gaseous As(SiH3)3, name: tris(silyl)arsine | ωB97X-D3(BJ) | As-Si distance (center to ligand) 2.333 Å | Si-As-Si angle 91 degrees